* fct CoPt, Ga_Pt defect, 1 in 16: PBEsol substitution energy E_sub -0.44 eV
* Be2Te3Zn (Cc, no. 9), Al_Zn defect, 1 in 6: HSE06 (remark: doubtful: it includes the strain energy of another functional's geometry) substitution energy E_sub 1.83 eV
* As3In4Sb (I-42m, no. 121), P_As defect (site 2 of 2), 1 in 12: MACE-MPA-0 (machine-learned potential) substitution energy E_sub 0.07 eV
* diamond cubic tin, Ru_Sn defect, 1 in 32: SevenNet-l3i5 (machine-learned potential) substitution energy E_sub 1.59 eV
* Hf3N8Sc4Ta (R-3m, no. 166), P_N defect (next to 3 Hf and 3 Sc), 1 in 16: PBEsol substitution energy E_sub 3.82 eV
* CHf4N4Zr (I4mm, no. 107), S_N defect (site 1 of 4), 1 in 20: r2SCAN+D3(BJ)-ATM (remark: doubtful: it includes the strain energy of another functional's geometry) substitution energy E_sub 2.53 eV
* H2LiNaS2 (C2, no. 5), As_S defect, 1 in 8: HSE06 substitution energy E_sub 2.69 eV
* CrMn2Si (Fm-3m, no. 225), Cd_Mn defect, 1 in 16: r2SCAN substitution energy E_sub 3.67 eV
* AlCl6Co, Ge_Co defect in a sheet, 1 in 4: LDA (remark: doubtful: it includes the strain energy of another functional's geometry) substitution energy E_sub 2.66 eV
* LiSSb (P2_1/m, no. 11), Se_S defect, 1 in 8: PBEsol substitution energy E_sub 0.30 eV
* rubidium calcium hydride (Pm-3m, no. 221), Sr_Ca defect, 1 in 8: r2SCAN substitution energy E_sub 0.35 eV
* GeSi (Cmc2_1, no. 36), Bi_Ge defect (next to 3 Ge and 1 Si), 1 in 18: PET-MAD-S 1.6 (machine-learned potential) substitution energy E_sub 1.05 eV
* Ga2La2Ni3 (P2_1/m, no. 11), In_Ga defect, 1 in 8: HSE06 (remark: doubtful: it includes the strain energy of another functional's geometry) substitution energy E_sub 0.49 eV
* Cu9SbSn2 (C2/m, no. 12), Zn_Cu defect (site 1 of 4), 1 in 36: HSE06 substitution energy E_sub 0.29 eV
* BiBr6KNa2 (R3, no. 146), Zn_Na defect (site 2 of 2), 1 in 6: PBEsol+D3 (remark: doubtful: it includes the strain energy of another functional's geometry) substitution energy E_sub 3.49 eV
* CuGe2LaNi (Cmme, no. 67), Si_Ge defect (5-fold site), 1 in 12: HSE06 substitution energy E_sub 0.06 eV
* Ba2PdRh3Sb4 (C222, no. 21), As_Sb defect (site 2 of 3), 1 in 12: HSE06 substitution energy E_sub 0.12 eV
* CaSe2Y (P4/mmm, no. 123), Pb_Ca defect, 1 in 8: r2SCAN+SOC (remark: doubtful: it includes the strain energy of another functional's geometry) substitution energy E_sub 4.15 eV
* In3AlAs4 (I-42m), Te substituting for As, 1 in 16: r2SCAN substitution energy E_sub 0.88 eV
* Bi2Cl2STe (P3m1, no. 156), Br_Cl defect (site 1 of 2), 1 in 8: r2SCAN (remark: doubtful: it includes the strain energy of another functional's geometry) substitution energy E_sub 0.22 eV
* F3O4PSn3 (P1, no. 1), N_O defect (1-fold site), 1 in 12: r2SCAN substitution energy E_sub 4.37 eV
* PrPd3S4 (Pm-3n), Y substituting for Pr, 1 in 4: MACE-MPA-0 (machine-learned potential) substitution energy E_sub 0.08 eV
* AgInSeTe (R3m, no. 160), I_Te defect, 1 in 7: PET-OMat-S (machine-learned potential) substitution energy E_sub -0.47 eV
* Ta7NbC4 (P3m1), Cl substituting for C (site 4 of 4), 1 in 16: r2SCAN+SOC substitution energy E_sub 4.86 eV
* beta-magnesium molybdate, Pd_Mo defect (site 2 of 2), 1 in 4: HSE06 substitution energy E_sub 12.05 eV
* Ag2Ba2NiO2Se2 (I4/mmm, no. 139), As_Se defect, 1 in 8: r2SCAN substitution energy E_sub 1.56 eV
* Ba5Ta4O15 (P-3m1), Sn substituting for Ta (3-fold site), 1 in 4: r2SCAN+D3(BJ) substitution energy E_sub 7.43 eV
* Cs3F6Rh (R-3, no. 148), Ba_Cs defect (site 1 of 2), 1 in 9: SOGGA11 (remark: doubtful) substitution energy E_sub -0.95 eV
* SrPtCu4 (P-6m2), Ni substituting for Cu (6-fold site), 1 in 24: PBEsol substitution energy E_sub 0.23 eV
* Ta2V3Co (R-3m), Ti substituting for V, 1 in 12: LDA (remark: doubtful: it includes the strain energy of another functional's geometry) substitution energy E_sub 0.15 eV
* Ni4Ti3 (R-3, no. 148), Be_Ni defect (14-fold site), 1 in 16: AM05 (remark: doubtful: it includes the strain energy of another functional's geometry) substitution energy E_sub 0.55 eV
* FeAlGe (P42/mmc), Cu substituting for Fe, 1 in 8: SOGGA (remark: doubtful: it includes the strain energy of another functional's geometry) substitution energy E_sub 0.88 eV